DFT results

Task: estimate the r²SCAN result for the Mn-F pair (Mn_{Ga}–Fᵢ) in wurtzite GaN (lowest-energy configuration for each charge state) (remark: not checked against measurements).
Answer: acceptor ionization energy (0/-1) 1.04 eV, linear pressure coefficient of ε(0/-1) − E_VBM 13 meV/GPa and rate of change with pressure of E_C − E_T for the (0/-1) level 23 meV/GPa

Q: What does HSE give for Zn on Al's site next to interstitial H in alpha-Al2O3 (R-3c) (in its lowest form at each charge) (remark: not checked against measurements)?
A: The trap level E_t − E_v (+1/0) is 0.56 eV, the linear pressure coefficient of ε(+1/0) − E_VBM is -9 meV/GPa and the rate of change with pressure of E_C − E_T for the (+1/0) level is 60 meV/GPa.

Q: What does HISS give for a Ti-on-Al substitution in cubic AlAs (net magnetization 0 μB (q = +1), 1 μB (q = 0)) (remark: this method missed its lab check)?
A: The trap level E_t − E_v (+1/0) is 0.47 eV and the donor ionization energy (+1/0) is 1.91 eV.

Task: estimate the r2SCAN+rVV10 with HSE06 band edges result for a Sn-on-As substitution in ordered AlSb₀.₅As₀.₅ (No. 115) (ordered alloy) (remark: spin-orbit coupling matters here, and is left out; this method missed its lab check).
Answer: acceptor ionization energy (0/-1) 0.43 eV and trap depth E_c − E_t (0/-1) 0.90 eV

Task: estimate the HISS result for the Be-vacancy pair (Be_{Ga}–V_{O}) in β-Ga₂O₃ (No. 12) (Ga site with 6 O neighbours at a mean 2.00 Å and O site with 3 Ga neighbours at a mean 1.87 Å, magnetic moment 1 μ_B at q = 0 and 0 μ_B at q = -1, metastable configuration at q = 0) (remark: one charge is never the lowest (negative U); this method missed its lab check).
Answer: acceptor ionization energy (0/-1) 3.04 eV and trap depth E_c − E_t (0/-1) 2.35 eV

Task: estimate the r2SCAN with HSE06 band edges result for an Al-on-Hf substitution in t-HfO₂ (remark: the host's gap may be too narrow; the carriers probably lie mostly on the host's atoms; this method missed its lab check).
Answer: trap level E_t − E_v (+1/-1) 1.42 eV and trap depth E_c − E_t (+1/-1) 4.95 eV

Q: What does r²SCAN give for P on Si's site next to interstitial C in 4H-SiC (P63mc) (in its lowest form at each charge) (remark: the spin is unsure; not checked against measurements)?
A: The trap level E_t − E_v (+1/0) is 1.20 eV, the linear pressure coefficient of ε(+1/0) − E_VBM is -6 meV/GPa and the rate of change with pressure of E_C − E_T for the (+1/0) level is 8 meV/GPa.

Task: estimate the r2SCAN+rVV10 on r2SCAN geometries result for molybdenum interstitial in amorphous TiSi₂O₆ (ensemble mean over amorphous models, lowest-energy site in each) (remark: not checked against measurements; a learned potential made the glass).
Answer: trap level E_t − E_v (+3/+2) 1.70 eV and trap level E_t − E_v (+2/+1) 2.45 eV

Task: estimate the r2SCAN with HSE06 band edges + a polaron self-interaction correction result for an In-on-Sn substitution in ordered inverse spinel Zn₂SnO₄ (No. 91) (remark: may be too deep; the host's gap may be too narrow; the carriers probably lie mostly on the host's atoms; this method missed its lab check).
Answer: acceptor ionization energy (0/-1) 0.96 eV and trap depth E_c − E_t (0/-1) 2.31 eV

Task: estimate the HSE result for a P-on-Ga substitution in luzonite Ga₀.₇₅Al₀.₂₅As (ordered alloy) (remark: a charge may not be stable).
Answer: acceptor ionization energy (0/-1) 1.57 eV and trap depth E_c − E_t (0/-1) 0.11 eV

Task: estimate the DD-r2SCAN result for an Os-on-Sn substitution in rutile SnO₂ (spin magnetic moments of 2 and 3 μB in charge states +2 and +1, respectively, metastable in charge state +2).
Answer: trap level E_t − E_v (+2/+1) 1.07 eV and trap depth E_c − E_t (+2/+1) 2.92 eV

Q: What does r2SCAN+rVV10 with HSE06 band edges + a polaron self-interaction correction give for a N-on-Te substitution in ordered Mg₀.₇₅Cd₀.₂₅Te (No. 215) (ordered alloy) (remark: spin-orbit coupling matters here, and is left out; the host's gap may be too narrow; this method missed its lab check)?
A: The acceptor ionization energy (0/-1) is 0.38 eV and the trap depth E_c − E_t (0/-1) is 2.37 eV.

Task: estimate the HSE result for a Ge-on-Se substitution in zinc-blende ZnSe (No. 216) (remark: a charge may not be stable; the host's gap may be too narrow).
Answer: trap level E_t − E_v (+4/+2) 0.22 eV and trap depth E_c − E_t (+4/+2) 2.20 eV

Q: What does r2SCAN+rVV10 with spin–orbit coupling give for N on Te's site beside N on Te's site in the same plane in free-standing monolayer 2H-MoTe2 (remark: such values missed their lab check)?
A: The trap level E_t − E_v (+1/0) is -0.24 eV, the donor ionization energy (+1/0) is 1.28 eV, the absolute (+1/0) transition level (vacuum level = 0) is -5.19 eV, the acceptor ionization energy (0/-1) is 0.67 eV, the trap depth E_c − E_t (0/-1) is 0.37 eV and the absolute (0/-1) transition level (vacuum level = 0) is -4.28 eV.

Q: What does HSE give for a C-on-Hf substitution in zircon-type HfSiO₄ (remark: a charge may not be stable; the host's gap may be too narrow)?
A: The trap level E_t − E_v (+1/0) is 1.14 eV and the donor ionization energy (+1/0) is 6.11 eV.

Q: What does DD-r2SCAN give for an Au-on-Mg substitution in MgO (No. 225) (net magnetization 1 μB (q = 0), 0 μB (q = -1))?
A: The acceptor ionization energy (0/-1) is 4.52 eV and the trap depth E_c − E_t (0/-1) is 4.10 eV.